Calculated properties

Task: estimate the r2SCAN meta-GGA result for Cl8InK2Tl (space group #82).
Answer: total (electronic + ionic) dielectric constant 7.4

Q: What does rVV10 give for NbF4 (niobium tetrafluoride) (space group #139) (+2% [100] uniaxial strain)?
A: The lowest optical-branch frequency at the BZ center (negative for an imaginary mode) is 70.89 cm-1.

Q: What does r2SCAN meta-GGA give for Ag2BaHfS2Se2 (space group #5)?
A: The theoretical energy band gap is 1.32 eV.

Task: estimate the r2SCAN meta-GGA result for Cd2Pd6Pt3Tl (space group #12).
Answer: mass per unit volume 14.15 g cm⁻³, average nearest-neighbor distance 2.801 Å, lattice constant a 9.628 Å, b lattice parameter 5.795 Å, c lattice constant 6.969 Å and interaxial angle β in the conventional cell 93.65 degrees

Q: What does r2SCAN meta-GGA give for B4Nb3 (space group #71)?
A: The density of states N(E) averaged over approximately E_F ± 0.2 eV is 0.284 states/eV per atom.

Q: What does HSE06 hybrid DFT give for Ba3WO6 (tribarium tungstate) (space group #12)?
A: The theoretical energy band gap is 4.04 eV.

Q: What does DFT (PBEsol) give for Ag2PbSeTe2 (space group #36)?
A: The mean atomic volume is 31.6 Å^3/atom.

Task: estimate the HSE06 hybrid DFT result for Sr2HfZrO6 (space group I4/m) (remark: doubtful: it includes the strain energy of another functional's geometry).
Answer: energy of mixing ΔE_mix (reference states: SrHfO3 and SrZrO3, both in space group I4/mcm) -0.029 meV/atom